Computed values

- BiBO3 (bismuth orthoborate) [P21/c]: sX-LDA calculated band gap 4.08 eV